DFT results

With r2SCAN, we obtain for one added atom of zinc in cobalt silicide (CoSi2) (Fm-3m) (having taken the site of one Co, which it pushed off) (remark: not checked against measurements) a ΔEf relative to the most stable Zn site (Co-rich limit set by E_f = 0 for a native defect) of 0.48 eV, a ΔEf relative to the most stable Zn site (Si-rich limit set by E_f = 0 for a native defect) of 1.07 eV and a formation energy above that of the most favorable Zn site, for chemical potentials at the middle of their allowed range of 0.60 eV.